Simulation summary

With rev-vdW-DF2, we obtain for RuH2(PF3)4 on CO-precovered Ru(0001) (5.7 CO/nm²) (supercell area of 1.59 nm²) (remark: it may split as it lands) a max. Ru-H bond length (adsorbate) of 1.95 angstrom.